Calculated properties

rev-vdW-DF2 gives a Sb atom occupying a Te lattice site (Sb_Te) (site 2 of 4) in WMoSe₂Te₂ (P3m1, #156) (25% Sb doping) a computed HOMO-LUMO gap of 0.000 eV. HSE predicts that Cl substituting for O (site 3 of 6) in Pb3ZrTi2O9 (Pmm2) (1 in 18) has a computed HOMO-LUMO gap of 0.000 eV. GFN1-xTB (tight binding) gives neutral Se on the W site (Se_W) in ordered W₀.₅Mo₀.₅Se₂ (P-3m1, #164) (36-atom supercell) a computed HOMO-LUMO gap of 0.000 eV. optB88-vdW predicts that MgVCrO₄ (Imma, #74) has a computed HOMO-LUMO gap of 0.000 eV. HSE predicts that a neutral vacancy on the Al sublattice (V_Al) in InSc₂AlN₄ (P-4m2, #115) (32-atom supercell) has a computed HOMO-LUMO gap of 0.000 eV. LDA gives In₂AlAsSb₂ (Cm, #8) a computed HOMO-LUMO gap of 0.070 eV. GGA-PBE predicts that a neutral vacancy on the Ge sublattice (V_Ge) (site 4 of 5) in Ge₅Si₇ (P3m1, #156) (36-atom supercell) has a computed HOMO-LUMO gap of 0.000 eV. HSE06@PBE predicts that a neutral interstitial H atom (Hᵢ) in monazite-type BiAsO₄ (24-atom supercell) has a computed HOMO-LUMO gap of 1.886 eV, a net spin magnetic moment per cell of 1 μ_B and a max. atomic spin moment ms of 0.201 μ_B. GGA-PBEsol predicts that a P atom occupying a Si lattice site (P_Si) (next to 3 Si and 1 Sn) in ordered Sn₀.₂₅Si₀.₇₅ (R3m, #160) (+3% biaxial strain in the (0001) plane (cubic {111}), 1 in 21 substituted) has a computed HOMO-LUMO gap of 0.000 eV. PBEsol+D3(BJ) gives InGa₂As₃ (P2₁, #4) a computed HOMO-LUMO gap of 0.000 eV. GGA-PBE predicts that Ti substituting for In in InGaSb2 (P3m1) (1 in 9) (remark: doubtful: the moment doesn't fit the electron count, so bands are partly filled on this k-mesh) has a computed HOMO-LUMO gap of 0.000 eV. GGA-PBEsol gives neutral Ir on the Ru site (Ir_Ru) in TiRuIrAl (Cmm2, #35) (+3.6% biaxial strain in the (110) plane, 32-atom supercell) a computed HOMO-LUMO gap of 0.000 eV. HSE gives KSn₂AsBr₂ (P-6m2, #187) (remark: doubtful: the step to a band edge, which was taken from another method's bands, may not hold here) a computed HOMO-LUMO gap of 0.000 eV. rVV10 gives BiSbSeTe₂ (R3m, #160) a computed HOMO-LUMO gap of 0.191 eV. PBE+D3(BJ) predicts that neutral Se on the Sb site (Se_Sb) in tetradymite-type Sb₂SeTe₂ (R-3m, #166) (+2% biaxial strain in the (0001) plane, 35-atom supercell) has a computed HOMO-LUMO gap of 0.000 eV. LDA gives a neutral As self-interstitial (Asᵢ) in ordered In₀.₅Ga₀.₅As (P-4m2, #115) (24-atom supercell) a computed HOMO-LUMO gap of 0.000 eV. PW91 predicts that ZnCd₃Se₂Te₂ (P3m1, #156) has a computed HOMO-LUMO gap of 0.155 eV.